Simulation summary

CsCl-type CsBr in Pm-3m (+2.4% biaxial strain in the (110) plane, other dimensions held) was studied in PBEsol, where its softest optical mode frequency at q = 0 (negative if unstable) equals 54.16 1/cm and its mean high-frequency relative permittivity equals 3.082. Experimentally, unstrained CsBr (CsCl structure, Pm-3m) has an electronic permittivity of 2.78 (290 K). zinc-blende SiGe in F-43m (+0.75% biaxial strain in the (001) plane) was studied in SevenNet-0 (machine-learned potential), where its softest optical mode frequency at q = 0 (negative if unstable) equals 328.9 1/cm. hcp Co in P63/mmc (+3.6% biaxial strain in the (0001) plane, other dimensions held) was studied in PBEsol, where its net magnetic moment μ equals 1.62 μ_B/atom. Measurements on unstrained Co (P63/mmc) find a saturation moment per atom of 1.715 μB (extrapolated to 0 K). CaMg2Bi2 in P-3m1 (+3% uniaxial strain along [0001]) was studied in PBEsol (remark: without LO-TO splitting), where its highest Γ-point phonon frequency equals 228 1/cm. Within MACE-MPA-0 (machine-learned potential), KNa<sub>2</sub>AuO<sub>2</sub> in I4mm (remark: without LO-TO splitting) is found to have a highest Γ-point phonon frequency of 492 1/cm. Within MACE-MPA-0 (machine-learned potential), ordered Mg<sub>0.5</sub>Zn<sub>0.5</sub>GeO<sub>3</sub> in R3 is found to have a softest optical mode frequency at q = 0 (negative if unstable) of 120.6 1/cm. Al<sub>3</sub>PAs<sub>2</sub> in P3m1 was studied in PBEsol, where its elastic stiffness coefficient c<sub>13</sub> equals 40.77 GPa, its elastic stiffness coefficient c<sub>33</sub> equals 149.2 GPa, its elastic stiffness coefficient c<sub>44</sub> equals 36.45 GPa, its Poisson's ratio ν<sub>H</sub> in the Hill approximation equals 0.272, its Vickers hardness (empirical model) equals 6.256 GPa and its isotropic aggregate V<sub>P</sub> equals 6.344 km/s. AgCuS in Cmcm was studied in PBE+D3(BJ), where its θ<sub>D</sub> from elastic constants equals 211.9 K. SbB2As3 in P-3m1 was studied in LDA (remark: doubtful: it includes the strain energy of another functional's geometry), where its formation energy per atom equals 0.24 eV/atom. fresnoite-type Sr<sub>2</sub>TiSi<sub>2</sub>O<sub>8</sub> was studied in SevenNet-l3i5 (machine-learned potential), where its formation energy per atom equals -3.00 eV/atom. rock-salt MgTe (uniaxial ε_[111] = +2%, ε<sub>⊥</sub> = 0) was studied in r2SCAN+D3(BJ)+SOC, where its computed E<sub>gap</sub> equals 0.64 eV. Experiment gives unstrained MgTe (phase not stated) a band gap of 3.49 eV. ScCu<sub>2</sub>InO<sub>4</sub> in P-3m1 was studied in r2SCAN, where its formation energy per atom equals -1.96 eV/atom.